First-principles data

The (110) surface of Co2FeAl in Fm-3m (slab: large) was studied in BEEF-vdW, on RPBE's structures, where its adsorption energy ΔE_H calculated with the BEEF-vdW functional equals -0.59 eV, its adsorption energy ΔE_S calculated with the BEEF-vdW functional equals -2.44 eV and its BEEF-vdW adsorption energy of H relative to that of S equals 1.85 eV.
Within DFT-r2SCAN, ordered Ta0.75Nb0.25C in P-6m2, No. 187 is found to have an E_f of -0.7 eV per atom.
Within DFT (LDA), ordered W0.25Mo0.75 in Fm-3m, No. 225 is found to have a cell volume per atom of 15 A^3/atom.
Pd6 Sc1 Si4(30-31) surface in P-6m2, No. 187 was studied in DFT-r2SCAN, where its surface energy per unit area equals 1.4 J m-2.
Within DFT (LDA), Al1 C3 Ti4(0001) surface in P6_3/mmc, No. 194 is found to have a surface energy per unit area of 2.1 J m-2.
Fe2 Ga1 in Pnma, No. 62 was studied in DFT-r2SCAN, where its E_f equals -0.1 eV per atom.
F40 Ga7 Os1 Sn8 in P-1, No. 2 was studied in DFT-r2SCAN (remark: the magnetic order is undecided), where its magnetic moment equals 0.0 μ_B/atom.
Ba2 Cu1 Sn3(110) surface in Fmmm, No. 69 was studied in DFT-r2SCAN, where its surface energy per unit area equals 0.6 J m-2.
Pb3 S4 Sr1 in P4/mmm, No. 123 was studied in r2SCAN+rVV10, where its E_f equals -1.1 eV per atom.
Within r2SCAN+D4, Ag1 Hg2 N1 O5 in Pnma, No. 62 is found to have a ρ_calc of 7.79 g/cm^3 and a decomposition energy ΔEd (compound minus competing phases) of -15 meV per atom.
Within r2SCAN+rVV10, SrPdGa3 in Cmcm is found to have an equilibrium crystal shape (ECS) elongation of 1.01, an equilibrium crystal shape (ECS) flatness of 1.028, a fractional area of the dominant set of symmetry-equivalent faces on the Wulff polyhedron of 31 %, an area-averaged γ of the equilibrium crystal shape (ECS) of 1.16 J m-2, a formation energy ΔEf for a 5 nm crystallite of -0.483 eV per atom and an ECS sphericity of 0.95.
Measurements on PtAl2 (Fm-3m) find a band gap of 0 eV (a metal, no gap). CaF2-type platinum dialuminide was studied in DFT-HSE06, where its calculated band gap Eg equals 0.0 eV.